Calculated properties

rhombohedral BiFeO3 (space group R3c), -1.2% biaxial strain in the (0001) plane by GGA-PBEsol => lattice constant a 5.479 Å, lattice constant c 13.78 Å, density 8.699 g/cm³, mean distance to the nearest neighbour 2.004 Å, shortest distance from O to its first shell of neighbours 1.927 Å, longest distance from O to its first shell of neighbours 2.416 Å; vs measured: unstrained BiFeO3 (R3c): density = 8.4 g/cm³; unstrained BiFeO3 (rhombohedrally distorted perovskite, R3c): a = 5.57, c = 13.9 Å (298 K, hexagonal axes)
AlB2N3 (space group P3m1, no. 156) by rev-vdW-DF2 (remark: doubtful: the cell's symmetry or starting geometry may have kept it from a lower structure) => lattice constant a 2.621 Å, lattice constant c 17.67 Å, density 2.864 g/cm³, mean distance to the nearest neighbour 1.623 Å, shortest distance from N to its first shell of neighbours 1.513 Å, longest distance from N to its first shell of neighbours 1.846 Å
Ta2TiVC4 (space group Pmmm, no. 47), under biaxial strain of -0.8% in the (010) plane by GGA-PBEsol => lattice constant a 3.050 Å, lattice constant b 4.355 Å, lattice constant c 6.105 Å, density 10.42 g/cm³, mean distance to the nearest neighbour 2.152 Å, shortest distance from C to its first shell of neighbours 2.145 Å
LiAgGa2O4 (space group P3m1), +2.4% uniaxial strain along [0001] by GGA-PBEsol => lattice constant a 3.109 Å, lattice constant c 23.20 Å, density 5.442 g/cm³, mean distance to the nearest neighbour 1.889 Å, shortest distance from Li to its first shell of neighbours 1.907 Å, longest distance from Li to its first shell of neighbours 2.138 Å
Ge3Hf3N8 (space group P-6, no. 174) by GGA-PBEsol => lattice constant a 8.514 Å, lattice constant c 3.253 Å, density 7.037 g/cm³, mean distance to the nearest neighbour 1.905 Å, shortest distance from Hf to its first shell of neighbours 2.006 Å, longest distance from Hf to its first shell of neighbours 2.077 Å
Pr3Mn2Sb3O14 (space group R-3m, no. 166) by PBE+U => lattice constant a 7.611 Å, lattice constant c 17.84 Å
NiAs-type SnCu (space group P6_3/mmc, no. 194), at p = 6 GPa by GGA-PBEsol => lattice constant a 4.040 Å, lattice constant c 4.895 Å, density 8.747 g/cm³, mean distance to the nearest neighbour 2.541 Å, shortest distance from Sn to its first shell of neighbours 2.634 Å, longest distance from Sn to its first shell of neighbours 2.634 Å; vs measured: SnCu (NiAs type, P63/mmc) at ambient pressure: a = 4.198, c = 5.096 Å
Si5C3Ge2 (space group Imm2), +2% uniaxial strain along [001] by GGA-PBE => lattice constant a 3.165 Å, lattice constant b 18.19 Å, lattice constant c 4.790 Å, density 3.875 g/cm³, mean distance to the nearest neighbour 2.018 Å, shortest distance from C to its first shell of neighbours 1.918 Å